Relaxed structures from a DFT study of these cases:
- a layer of atomic N on the Co/Si-terminated CoSi(100) surface; 10.3 N atoms/nm²
- subsurface interstitial N under the Co/Si-terminated CoSi(100) surface
- inward diffusion of N at the Co/Si-terminated CoSi(100) surface
- outward diffusion of N at the Co/Si-terminated CoSi(100) surface
- the transition state for diffusion of N into the Co/Si-terminated CoSi(100) surface

They can include metastable forms, forms that only their symmetry keeps from distorting, and reference structures, such as a clean host or a free molecule. Many lattices were held, and may come from another functional. Learned potentials proposed many of the starting structures, and made any amorphous part.

A slab (40 Co, 8 N and 40 Si atoms), relaxed in rev-vdW-DF2 with the first 24 atoms held:
88
Lattice="8.833 0 0 0 8.833 0 0 0 23.3" pbc="T T F"
Co 3.776 1.568 5.5
Co 8.193 1.568 5.5
Co 3.776 5.985 5.5
Co 8.193 5.985 5.5
Si 2.903 3.722 5.555
Si 7.319 3.722 5.555
Si 2.903 8.139 5.555
Si 7.319 8.139 5.555
Si 1.514 1.514 6.374
Si 5.93 1.514 6.374
Co 0.64 3.776 6.428
Co 5.056 3.776 6.428
Si 1.514 5.93 6.374
Si 5.93 5.93 6.374
Co 0.64 8.193 6.428
Co 5.056 8.193 6.428
Co 2.848 2.848 7.708
Co 7.265 2.848 7.708
Co 2.848 7.265 7.708
Co 7.265 7.265 7.708
Si 3.722 0.695 7.763
Si 8.139 0.695 7.763
Si 3.722 5.111 7.763
Si 8.139 5.111 7.763
Co 5.99 0.643 8.626
Si 0.685 2.889 8.563
Si 5.103 2.891 8.563
Co 1.574 5.05 8.64
Co 5.994 5.052 8.623
Si 0.695 7.315 8.567
Si 5.104 7.318 8.573
Co 1.579 0.626 8.651
Co 3.763 1.552 9.93
Co 8.202 1.552 9.923
Si 2.884 3.674 9.946
Co 3.748 5.973 9.914
Co 8.212 5.979 9.907
Si 7.324 3.718 9.956
Si 2.906 8.123 10.009
Si 7.329 8.138 9.962
Si 1.503 1.502 10.823
Si 5.916 1.494 10.787
Co 0.642 3.757 10.833
Co 5.047 3.773 10.819
Si 1.5 5.939 10.816
Si 5.931 5.941 10.765
Co 5.067 8.185 10.824
Co 0.653 8.183 10.867
Si 3.604 5.036 12.044
Co 7.213 2.851 12.066
Co 7.304 7.228 12.066
Si 3.732 0.645 12.212
Si 8.113 0.639 12.233
Co 2.835 2.836 12.177
Si 8.149 5.096 12.191
Co 2.813 7.259 12.226
Co 5.97 0.708 13.029
Si 0.689 2.922 13.005
Si 5.084 2.919 13.002
Co 1.542 5.029 13.047
Co 6.028 5.023 13.008
Co 1.548 0.663 13.101
Si 0.664 7.282 13.071
N 4.333 6.196 13.154
Si 5.598 7.37 13.447
Co 8.096 1.751 14.183
Co 3.75 1.552 14.296
Co 8.214 5.937 14.417
Si 7.202 3.82 14.539
Si 2.848 3.78 14.605
Si 2.898 8.246 14.559
Co 3.489 6.018 14.768
Co 8.81 8.402 14.994
Si 5.849 1.452 15.25
Co 0.513 3.929 15.198
Co 4.969 3.967 15.24
Co 5.029 8.251 15.398
Si 1.704 1.333 15.647
N 8.812 1.218 15.71
Si 7.078 7.313 15.732
N 6.38 2.972 15.91
N 0.439 5.584 15.887
N 2.052 3.003 15.973
N 1.709 8.323 16.024
Si 1.794 6.591 16.229
Si 4.769 5.771 16.591
N 3.125 5.919 16.943
N 5.822 7.115 16.858

A slab (40 Co, 8 N and 40 Si atoms), relaxed in rev-vdW-DF2 with the first 24 atoms held:
88
Lattice="8.833 0 0 0 8.833 0 0 0 23.3" pbc="T T F"
Co 3.776 1.568 5.5
Co 8.193 1.568 5.5
Co 3.776 5.985 5.5
Co 8.193 5.985 5.5
Si 2.903 3.722 5.555
Si 7.319 3.722 5.555
Si 2.903 8.139 5.555
Si 7.319 8.139 5.555
Si 1.514 1.514 6.374
Si 5.93 1.514 6.374
Co 0.64 3.776 6.428
Co 5.056 3.776 6.428
Si 1.514 5.93 6.374
Si 5.93 5.93 6.374
Co 0.64 8.193 6.428
Co 5.056 8.193 6.428
Co 2.848 2.848 7.708
Co 7.265 2.848 7.708
Co 2.848 7.265 7.708
Co 7.265 7.265 7.708
Si 3.722 0.695 7.763
Si 8.139 0.695 7.763
Si 3.722 5.111 7.763
Si 8.139 5.111 7.763
Co 1.582 0.633 8.636
Co 5.99 0.63 8.631
Si 0.695 2.888 8.562
Si 5.1 2.903 8.558
Co 1.578 5.044 8.626
Co 5.982 5.065 8.636
Si 0.696 7.313 8.561
Si 5.095 7.302 8.575
Co 8.188 1.546 9.903
Co 3.778 1.581 9.914
Si 7.317 3.703 9.939
Co 8.233 5.96 9.918
Si 2.889 3.731 10.013
Co 3.762 5.944 9.98
Si 2.923 8.129 9.96
Si 7.333 8.118 9.953
Si 1.507 1.522 10.802
Si 5.935 1.511 10.769
Co 0.611 3.726 10.819
Co 5.079 3.779 10.816
Si 1.508 5.897 10.808
Si 5.913 5.932 10.808
Co 0.665 8.198 10.827
Co 5.073 8.189 10.83
Co 7.244 2.848 12.088
Co 2.834 2.858 12.138
Si 8.077 5.033 12.149
Co 7.319 7.212 12.056
Co 2.965 7.322 12.102
Si 3.735 0.708 12.177
Si 8.126 0.666 12.174
Si 3.806 4.99 12.392
N 1.664 6.006 12.619
Si 5.107 2.857 12.934
Co 1.564 0.636 13.033
Co 6.005 0.707 13
Si 0.59 7.377 13.03
Si 0.775 2.927 13.116
Co 6.046 5.07 13.097
Si 5.324 7.393 13.102
Co 1.988 4.667 13.93
Co 8.107 1.661 14.185
Co 3.844 6.258 14.238
Co 3.72 1.536 14.317
Co 8.465 5.673 14.406
Si 2.973 8.27 14.483
Si 7.198 3.775 14.642
Co 4.613 3.944 14.898
Co 0.164 8.28 15.027
Si 5.814 1.518 15.239
Co 5.17 8.244 15.257
N 0.298 1.178 15.52
Co 0.563 3.557 15.502
N 1.06 5.357 15.471
Si 7.191 7.131 15.485
Si 1.994 1.282 15.91
N 6.126 3.116 15.863
Si 2.29 6.47 16.045
N 1.935 8.187 16.073
Si 4.732 5.804 16.193
Si 3.05 3.886 16.374
N 5.923 6.953 16.617
N 1.863 2.768 16.834
N 3.23 5.496 17.183

A slab (40 Co, 8 N and 40 Si atoms), relaxed in rev-vdW-DF2 with the first 24 atoms held:
88
Lattice="8.833 0 0 0 8.833 0 0 0 23.3" pbc="T T F"
Co 3.776 1.568 5.5
Co 8.193 1.568 5.5
Co 3.776 5.985 5.5
Co 8.193 5.985 5.5
Si 2.903 3.722 5.555
Si 7.319 3.722 5.555
Si 2.903 8.139 5.555
Si 7.319 8.139 5.555
Si 1.514 1.514 6.374
Si 5.93 1.514 6.374
Co 0.64 3.776 6.428
Co 5.056 3.776 6.428
Si 1.514 5.93 6.374
Si 5.93 5.93 6.374
Co 0.64 8.193 6.428
Co 5.056 8.193 6.428
Co 2.848 2.848 7.708
Co 7.265 2.848 7.708
Co 2.848 7.265 7.708
Co 7.265 7.265 7.708
Si 3.722 0.695 7.763
Si 8.139 0.695 7.763
Si 3.722 5.111 7.763
Si 8.139 5.111 7.763
Co 1.576 0.617 8.64
Co 5.993 0.623 8.639
Si 0.697 2.899 8.568
Si 5.103 2.902 8.551
Co 1.584 5.044 8.641
Co 5.987 5.061 8.628
Si 0.691 7.309 8.569
Si 5.106 7.312 8.573
Co 3.732 1.565 9.909
Co 8.217 1.581 9.87
Co 3.793 5.969 9.932
Co 8.22 5.96 9.912
Si 2.9 3.717 9.989
Si 7.324 3.746 9.977
Si 2.904 8.122 9.985
Si 7.34 8.096 9.985
Si 5.846 1.541 10.72
Si 1.482 1.492 10.819
Co 5.1 3.755 10.836
Si 1.535 5.919 10.79
Si 5.938 5.928 10.807
Co 0.632 3.768 10.867
Co 0.657 8.142 10.882
Co 5.06 8.183 10.868
N 7.34 1.39 11.652
Co 2.84 2.854 12.141
Co 7.301 7.158 12.12
Si 3.73 0.705 12.157
Si 3.771 5.153 12.169
Co 2.851 7.28 12.151
Co 7.237 3.082 12.337
Si 8.2 5.13 12.282
Si 8.22 0.291 12.702
Co 1.583 0.679 13.048
Co 5.977 0.799 13.037
Co 1.64 5.028 12.981
Si 0.727 2.925 13.056
Si 5.044 3.033 13.059
Co 5.996 5.122 13.142
Si 0.792 7.185 13.071
Si 5.284 7.367 13.165
Co 3.765 1.573 14.254
Co 3.749 6.081 14.267
Co 8.157 1.795 14.365
Si 2.983 8.187 14.393
Si 2.935 3.856 14.494
Co 8.511 5.875 14.566
Si 7.304 3.909 14.678
Co 0.112 8.41 14.946
Co 5.095 8.302 15.233
Si 5.847 1.537 15.272
Co 0.71 3.821 15.255
Co 4.996 4.109 15.282
Si 7.153 7.307 15.492
Si 1.86 1.205 15.673
N 0.144 1.202 15.819
N 2.445 2.822 15.847
N 0.903 5.506 15.808
N 1.903 8.222 15.911
N 6.347 3.068 15.952
Si 2.26 6.512 16.244
Si 4.669 6.051 16.425
N 5.942 7.183 16.652
N 3.334 6.116 17.458

A slab (40 Co, 8 N and 40 Si atoms), relaxed in rev-vdW-DF2 with the first 24 atoms held:
88
Lattice="8.833 0 0 0 8.833 0 0 0 23.3" pbc="T T F"
Co 3.776 1.568 5.5
Co 8.193 1.568 5.5
Co 3.776 5.985 5.5
Co 8.193 5.985 5.5
Si 2.903 3.722 5.555
Si 7.319 3.722 5.555
Si 2.903 8.139 5.555
Si 7.319 8.139 5.555
Si 1.514 1.514 6.374
Si 5.93 1.514 6.374
Co 0.64 3.776 6.428
Co 5.056 3.776 6.428
Si 1.514 5.93 6.374
Si 5.93 5.93 6.374
Co 0.64 8.193 6.428
Co 5.056 8.193 6.428
Co 2.848 2.848 7.708
Co 7.265 2.848 7.708
Co 2.848 7.265 7.708
Co 7.265 7.265 7.708
Si 3.722 0.695 7.763
Si 8.139 0.695 7.763
Si 3.722 5.111 7.763
Si 8.139 5.111 7.763
Si 0.683 7.302 8.548
Co 1.585 0.627 8.629
Co 5.993 0.632 8.65
Si 0.686 2.89 8.553
Si 5.099 2.896 8.563
Co 1.578 5.04 8.627
Co 5.989 5.052 8.641
Si 5.107 7.308 8.569
Co 8.193 1.557 9.878
Co 3.778 5.977 9.932
Co 8.188 5.978 9.916
Co 3.804 1.544 9.958
Si 2.9 3.698 9.961
Si 7.314 3.72 9.973
Si 2.919 8.129 9.961
Si 7.3 8.113 10.011
Si 1.484 1.52 10.764
Si 5.988 1.549 10.789
Co 0.63 3.755 10.821
Co 5.03 3.78 10.839
Si 1.517 5.901 10.756
Si 5.929 5.916 10.816
Co 0.672 8.151 10.789
Co 5.051 8.185 10.893
Co 2.824 2.845 12.137
Co 2.81 7.264 12.142
Si 3.708 0.689 12.172
Co 7.074 3.14 12.197
Si 3.686 5.113 12.184
Si 8.143 5.097 12.229
Co 7.256 7.158 12.191
Si 8.239 0.336 12.29
N 6.823 1.316 12.5
Co 1.52 0.699 12.96
Si 0.659 2.916 12.972
Co 1.559 5.001 12.98
Si 0.699 7.14 12.958
Si 5.009 7.188 13.025
Si 4.94 3.125 13.106
Co 5.951 5.173 13.197
Co 6.023 0.161 13.716
Co 7.912 1.813 14.083
Co 3.694 1.532 14.265
Si 2.884 8.205 14.282
Co 3.601 5.964 14.366
Si 2.749 3.763 14.529
Co 8.37 5.793 14.478
Co 8.583 8.398 14.598
Si 7.087 3.826 14.733
Si 6.753 7.17 14.962
Co 0.47 3.724 15.219
Co 4.833 3.828 15.311
Si 1.557 1.164 15.444
N 8.671 1.166 15.56
Si 5.544 1.375 15.551
N 1.48 8.173 15.57
Co 4.65 8.144 15.68
N 2.123 2.754 15.855
N 0.646 5.391 15.891
Si 1.935 6.515 15.87
N 6.299 2.849 16.037
Si 4.885 5.716 16.404
N 6.049 6.982 16.504
N 3.494 6.746 16.59

A slab (40 Co, 8 N and 40 Si atoms), relaxed in rev-vdW-DF2 with the first 24 atoms held:
88
Lattice="8.833 0 0 0 8.833 0 0 0 23.3" pbc="T T F"
Co 3.776 1.568 5.5
Co 8.193 1.568 5.5
Co 3.776 5.985 5.5
Co 8.193 5.985 5.5
Si 2.903 3.722 5.555
Si 7.319 3.722 5.555
Si 2.903 8.139 5.555
Si 7.319 8.139 5.555
Si 1.514 1.514 6.374
Si 5.93 1.514 6.374
Co 0.64 3.776 6.428
Co 5.056 3.776 6.428
Si 1.514 5.93 6.374
Si 5.93 5.93 6.374
Co 0.64 8.193 6.428
Co 5.056 8.193 6.428
Co 2.848 2.848 7.708
Co 7.265 2.848 7.708
Co 2.848 7.265 7.708
Co 7.265 7.265 7.708
Si 3.722 0.695 7.763
Si 8.139 0.695 7.763
Si 3.722 5.111 7.763
Si 8.139 5.111 7.763
Si 0.686 7.281 8.529
Co 1.572 0.633 8.642
Si 0.674 2.901 8.555
Si 5.108 2.896 8.574
Co 1.583 5.04 8.618
Co 5.994 5.05 8.638
Si 5.1 7.323 8.57
Co 5.99 0.645 8.657
Co 3.774 1.561 9.935
Co 8.2 1.554 9.938
Co 8.166 5.945 9.9
Co 3.788 5.994 9.925
Si 7.308 3.716 10.003
Si 2.947 3.767 9.966
Si 2.882 8.122 9.985
Si 7.244 8.079 9.98
Si 1.598 1.71 10.685
Co 0.57 7.987 10.729
Si 5.941 1.505 10.845
Co 0.643 3.812 10.83
Si 1.534 5.908 10.775
Si 5.918 5.935 10.818
Co 5.06 3.799 10.85
Co 5.034 8.177 10.885
N 0.343 0.81 11.517
Co 7.282 7.202 12.126
Si 3.698 0.716 12.178
Co 2.847 2.902 12.156
Co 7.209 2.898 12.166
Si 8.135 5.095 12.248
Si 3.748 5.179 12.187
Co 2.793 7.305 12.156
Si 7.989 0.443 12.741
Si 5.089 3.002 13.042
Co 1.598 5.071 12.989
Si 0.697 7.214 13.033
Co 1.593 0.749 13.117
Co 5.861 0.771 13.072
Si 0.689 2.993 13.058
Co 5.994 5.115 13.116
Si 5.25 7.353 13.196
Co 3.728 1.626 14.287
Co 3.706 6.089 14.28
Co 8.121 1.86 14.376
Si 2.933 8.205 14.382
Si 2.897 3.864 14.482
Co 8.438 5.886 14.534
Si 7.244 3.926 14.677
Co 0.027 8.44 14.879
Co 0.667 3.857 15.239
Si 5.782 1.53 15.302
Co 4.951 4.095 15.281
Co 5.027 8.29 15.269
Si 7.102 7.314 15.507
Si 1.746 1.211 15.634
N 0.037 1.2 15.843
N 2.383 2.808 15.817
N 0.851 5.547 15.769
N 1.837 8.241 15.883
N 6.317 3.059 15.954
Si 2.205 6.542 16.231
Si 4.62 6.037 16.434
N 5.899 7.164 16.672
N 3.268 6.132 17.449

A slab (40 Co, 8 N and 40 Si atoms), relaxed in rev-vdW-DF2 with the first 24 atoms held:
88
Lattice="8.833 0 0 0 8.833 0 0 0 23.3" pbc="T T F"
Co 3.776 1.568 5.5
Co 8.193 1.568 5.5
Co 3.776 5.985 5.5
Co 8.193 5.985 5.5
Si 2.903 3.722 5.555
Si 7.319 3.722 5.555
Si 2.903 8.139 5.555
Si 7.319 8.139 5.555
Si 1.514 1.514 6.374
Si 5.93 1.514 6.374
Co 0.64 3.776 6.428
Co 5.056 3.776 6.428
Si 1.514 5.93 6.374
Si 5.93 5.93 6.374
Co 0.64 8.193 6.428
Co 5.056 8.193 6.428
Co 2.848 2.848 7.708
Co 7.265 2.848 7.708
Co 2.848 7.265 7.708
Co 7.265 7.265 7.708
Si 3.722 0.695 7.763
Si 8.139 0.695 7.763
Si 3.722 5.111 7.763
Si 8.139 5.111 7.763
Co 1.569 0.639 8.637
Co 5.988 0.623 8.627
Si 0.68 2.879 8.563
Si 5.103 2.898 8.558
Co 1.578 5.041 8.628
Co 5.995 5.062 8.63
Si 0.685 7.315 8.559
Si 5.109 7.308 8.568
Co 3.79 1.543 9.941
Si 7.341 3.72 9.932
Co 3.775 5.971 9.914
Co 8.203 5.996 9.917
Co 8.168 1.517 9.959
Si 2.915 3.702 9.965
Si 2.901 8.115 9.957
Si 7.3 8.141 10.026
Si 1.492 1.511 10.785
Si 5.915 1.527 10.76
Co 0.659 3.766 10.805
Co 5.08 3.798 10.805
Si 1.536 5.912 10.763
Si 5.952 5.94 10.798
Co 0.662 8.172 10.826
Co 5.031 8.141 10.863
Co 2.861 2.82 12.13
Co 7.384 2.92 12.063
Co 2.861 7.243 12.145
Si 3.659 0.649 12.157
Si 3.746 5.097 12.176
Si 8.173 5.097 12.201
Co 7.308 7.241 12.161
Si 8.129 0.585 12.336
N 6.082 1.627 12.569
Si 0.723 7.179 12.912
Co 1.518 0.687 13
Si 0.711 2.919 12.999
Si 5.013 2.989 13.021
Co 1.623 5.01 12.987
Co 6.01 5.06 13.023
Si 5.132 7.171 13.07
Co 6.13 0.184 13.774
Co 3.686 1.47 14.306
Co 8.075 1.822 14.274
Si 2.94 8.167 14.267
Co 8.415 5.823 14.449
Co 3.693 5.93 14.366
Si 2.843 3.703 14.536
Si 7.201 3.902 14.577
Co 8.644 8.349 14.607
Co 4.975 3.692 15.19
Co 0.587 3.787 15.189
Si 6.888 7.209 15.171
Si 1.486 1.14 15.449
N 1.578 8.147 15.547
Si 5.523 1.325 15.629
N 6.596 2.67 15.726
Co 4.745 8.02 15.654
N 8.63 0.971 15.764
N 2.134 2.7 15.839
Si 1.979 6.487 15.843
N 0.665 5.418 15.913
Si 4.978 5.561 16.382
N 3.57 6.597 16.488
N 6.088 6.869 16.622

A slab (40 Co, 8 N and 40 Si atoms), relaxed in rev-vdW-DF2 with the first 24 atoms held:
88
Lattice="8.833 0 0 0 8.833 0 0 0 23.3" pbc="T T F"
Co 3.776 1.568 5.5
Co 8.193 1.568 5.5
Co 3.776 5.985 5.5
Co 8.193 5.985 5.5
Si 2.903 3.722 5.555
Si 7.319 3.722 5.555
Si 2.903 8.139 5.555
Si 7.319 8.139 5.555
Si 1.514 1.514 6.374
Si 5.93 1.514 6.374
Co 0.64 3.776 6.428
Co 5.056 3.776 6.428
Si 1.514 5.93 6.374
Si 5.93 5.93 6.374
Co 0.64 8.193 6.428
Co 5.056 8.193 6.428
Co 2.848 2.848 7.708
Co 7.265 2.848 7.708
Co 2.848 7.265 7.708
Co 7.265 7.265 7.708
Si 3.722 0.695 7.763
Si 8.139 0.695 7.763
Si 3.722 5.111 7.763
Si 8.139 5.111 7.763
Co 1.574 0.628 8.638
Co 5.992 0.626 8.63
Si 0.69 2.897 8.563
Si 5.106 2.899 8.563
Co 1.573 5.052 8.633
Co 5.993 5.052 8.638
Si 0.684 7.304 8.568
Si 5.106 7.305 8.566
Co 3.773 1.563 9.909
Co 8.195 1.553 9.904
Co 3.782 5.968 9.926
Co 8.197 5.965 9.94
Si 2.901 3.716 9.973
Si 7.331 3.718 9.964
Si 2.9 8.114 9.962
Si 7.318 8.115 9.98
Si 1.49 1.508 10.787
Si 5.935 1.509 10.765
Co 0.645 3.765 10.842
Co 5.062 3.786 10.836
Si 1.508 5.895 10.807
Si 5.938 5.922 10.812
Co 0.642 8.166 10.84
Co 5.056 8.171 10.843
Si 3.701 0.703 12.102
Co 2.775 2.846 12.115
Co 7.279 2.837 12.075
Co 2.833 7.226 12.117
Si 8.133 0.677 12.161
Si 3.708 5.074 12.206
Si 8.134 5.053 12.245
Co 7.257 7.244 12.157
Co 1.525 0.669 13.019
Co 6.016 0.652 12.981
Si 5.19 2.916 12.951
Si 0.732 7.302 12.993
Si 5.122 7.312 13.002
Si 0.596 2.903 13.078
Co 1.565 4.959 13.094
Co 5.988 5.1 13.095
Co 3.788 1.596 14.148
Co 8.111 1.474 14.346
Co 3.755 6.015 14.317
Co 8.315 6.046 14.301
Si 2.909 8.235 14.285
Si 2.886 3.689 14.548
Si 7.211 8.029 14.611
Co 5.074 3.807 14.99
Co 4.962 8.393 15.032
N 6.588 5.046 15.061
Si 5.824 1.559 15.162
Co 0.556 8.124 15.243
Si 7.577 3.579 15.502
N 0.451 1.054 15.567
Co 0.76 4.448 15.568
Si 2.144 1.471 15.719
Si 5.51 6.197 15.849
N 0.768 6.213 15.895
N 2.033 3.194 16.037
Si 2.473 6.632 16.111
N 6.348 7.645 16.134
N 2.379 8.398 16.108
N 6.214 2.798 16.285
N 3.942 5.775 16.416

A slab (40 Co, 8 N and 40 Si atoms), relaxed in rev-vdW-DF2 with the first 24 atoms held:
88
Lattice="8.833 0 0 0 8.833 0 0 0 23.3" pbc="T T F"
Co 3.776 1.568 5.5
Co 8.193 1.568 5.5
Co 3.776 5.985 5.5
Co 8.193 5.985 5.5
Si 2.903 3.722 5.555
Si 7.319 3.722 5.555
Si 2.903 8.139 5.555
Si 7.319 8.139 5.555
Si 1.514 1.514 6.374
Si 5.93 1.514 6.374
Co 0.64 3.776 6.428
Co 5.056 3.776 6.428
Si 1.514 5.93 6.374
Si 5.93 5.93 6.374
Co 0.64 8.193 6.428
Co 5.056 8.193 6.428
Co 2.848 2.848 7.708
Co 7.265 2.848 7.708
Co 2.848 7.265 7.708
Co 7.265 7.265 7.708
Si 3.722 0.695 7.763
Si 8.139 0.695 7.763
Si 3.722 5.111 7.763
Si 8.139 5.111 7.763
Co 1.577 0.63 8.641
Co 5.987 0.625 8.63
Si 0.695 2.903 8.559
Si 5.103 2.899 8.565
Co 1.576 5.053 8.635
Co 5.989 5.056 8.636
Si 0.69 7.304 8.568
Si 5.103 7.303 8.568
Co 3.756 1.565 9.916
Co 8.2 1.556 9.886
Co 3.791 5.962 9.937
Co 8.21 5.968 9.939
Si 2.902 3.723 9.99
Si 7.332 3.732 9.954
Si 2.909 8.118 9.963
Si 7.317 8.1 9.962
Si 1.498 1.533 10.787
Si 5.915 1.51 10.754
Co 0.644 3.796 10.83
Co 5.05 3.768 10.837
Si 1.519 5.901 10.818
Si 5.946 5.897 10.822
Co 0.661 8.167 10.848
Co 5.057 8.163 10.849
Si 8.091 0.671 12.05
Co 7.258 2.837 12.029
Si 3.728 0.744 12.127
Co 2.879 7.221 12.108
Co 7.303 7.224 12.144
Co 2.8 2.858 12.156
Si 3.728 5.067 12.269
Si 8.135 5.042 12.358
Co 5.99 0.613 13.003
Si 5.221 2.943 13.011
Si 0.633 2.984 12.998
Si 0.758 7.247 12.998
Si 5.157 7.251 12.999
Co 1.455 0.704 13.082
Co 5.997 5.085 13.065
Co 1.586 4.997 13.187
Co 8.164 1.521 14.144
Si 2.978 8.235 14.132
Co 3.857 1.615 14.254
Co 3.835 6.051 14.434
Co 8.291 6.101 14.431
Si 7.351 8.164 14.354
Si 3.021 3.782 14.745
N 0.927 1.222 14.83
Si 5.846 1.464 15.221
Co 5.266 3.717 15.191
Co 0.769 8.254 15.202
Co 4.981 8.263 15.158
N 7.183 2.514 15.504
N 6.735 7.282 15.693
Si 7.72 4.133 15.831
Co 1.03 4.796 15.814
Si 2.256 1.599 15.918
Si 5.589 6.05 15.958
N 1.041 6.541 16.074
N 2.059 3.303 16.199
N 4.143 6.882 16.43
Si 2.523 7.383 16.5
N 6.218 4.628 16.59
N 1.97 0.126 16.824
